At the RPBE//r2SCAN+rVV10 level, the etch step (*N)3SiF + HF(g) → (*N)2SiF2 + *NH (HF breaking the Si-N back bond, with a neighbouring group of the surface as the proton's relay) on amorphous Si3N4 with 4.3 NH2 and 4.3 NH per nm² (at the Si that starts bonded to F at 1.61, N at 1.74, N at 1.74 and N at 1.75 Å, whose 1.74 Å bond breaks, 1.16 nm² cell) (remark: not checked against measurements; its edge-sharing tetrahedra may be unusually reactive; one patch of a glass that a learned potential made; one site of one small amorphous model; the surface is metastable, as it has a lower form) shows an energy change on forming the product from the separated reactants of -0.60 eV.
According to PBE0-D3(BJ) on r2SCAN+rVV10 geometries, the reaction Ge-Se + H2O → Ge-OH + H-Se of one molecule with one Ge-Se bond in GeSe₂ in the amorphous state (avg. over 3 typical bond sites) (remark: the same calculation in r2SCAN+rVV10 missed its lab check on reaction energies; a learned potential made the glass) has a ΔE_rxn (vs. free molecule + empty glass, negative = favourable) of 0.50 eV.
At the RPBE//rev-vdW-DF2 level, the reaction Pt(CH2CHCH2)* + O* → Pt(CH2CCH2)* + OH* on Pt(111) (remark: this method puts whole depositions too far uphill) shows a ΔE_rxn (species adsorbed separately) of 0.41 eV.
According to r2SCAN+rVV10//rev-vdW-DF2, the reaction cyclo[CCCHCHCHCH]* → cyclo[CCCCHCHCH]* + H* on Rh(100) (remark: not checked against measurements) has a ΔE_rxn (species adsorbed separately) of 1.17 eV.
According to rev-vdW-DF2, the surface step CCCH₂CHC(O)O* + O* → CCCH₂CC(O)O* + OH* on the (100) face of iridium (remark: not checked against measurements) has a ΔE_rxn (species adsorbed separately) of -0.25 eV.
At the r2SCAN on r2SCAN+rVV10 geometries level, the reaction W-O + HF → W-F + H-O of one molecule with one W-O bond in WO₃ in the amorphous state (avg. over 3 typical bond sites) (remark: the same calculation in r2SCAN+rVV10 missed its lab check on reaction energies; a learned potential made the glass; its cells are open ones, with large voids; the search is unsure in glasses with a metal; at some sites the attacked bond doesn't fully break) shows a ΔE_rxn (vs. free molecule + empty glass, negative = favourable) of 0.01 eV.
At the rev-vdW-DF2//r2SCAN+rVV10 level, the etch step *Ga + *NH2 + HCl(g) → *Ga-Cl + NH3(g) (HCl turning NH2 into NH3; once the site has reacted with 1 HCl) on GaN(101̄0) surface with one NH₂ on every surface Ga atom and one H on every surface N atom (cell area 0.99 nm²) (remark: not checked against measurements; includes the relief of any strain from the step before; other bonds change too) shows an energy of the separated products relative to the separated reactants of -0.52 eV.
At the optB88-vdW//rev-vdW-DF2 level, the splitting of CCHCHCHCC* into CCHCHCHC* + C* on Si-terminated TiSi(210) (b < c < a axis setting) (remark: not checked against measurements; the surface itself rearranges) shows a ΔE_rxn (species adsorbed separately) of 0.62 eV.
According to ωB97M-V//r2SCAN+rVV10, the ligand transfer F* + SiHCl(CH3)2 → H* + SiFCl(CH3)2, which hands H to a top Hf atom (originally bonded to 5 F and 3 O) on fluorinated monoclinic HfO₂(1̄11) surface at a F coverage of 18.3 nm⁻² (1.31 nm² supercell) (remark: not checked against measurements; the product has a lower form; the starting site has a lower form; the surface is metastable, as it has a lower form) has a net reaction energy including product desorption, relative to the separated reactants of 0.71 eV and an E_des of the gaseous product of 0.52 eV.
According to r2SCAN+rVV10, the reaction Br* + H* → HBr(g) (recombinative desorption) at two top atoms that face each other across a trough (Ge-Br and Sn-H) on otherwise H-terminated Ge(110) (1.36 nm² supercell) (remark: not checked against measurements) has an energy of reaction to the separated products of 2.21 eV, a reaction energy, final state = products on the surface before desorption of 1.99 eV and a product desorption energy of 0.23 eV.
At the r2SCAN+rVV10//rev-vdW-DF2 level, the reaction TiBr4* + SiH3* → TiBr3* + SiH3Br* on Si/Ti-terminated C54-TiSi2(131) (axes a < b < c) (remark: this method puts whole depositions too far uphill) shows a ΔE_rxn (species adsorbed separately) of 0.37 eV.
According to rev-vdW-DF2, the reaction Zr(CH3O)(MeCp)2(CH3)* → Zr(cyclo[C(CH2)CHCHCHCH])(CH3O)(MeCp)(CH3)* + H* on Al-terminated D023-ZrAl3(110) (remark: this method puts whole depositions too far uphill) has a ΔE_rxn (species adsorbed separately) of -0.02 eV.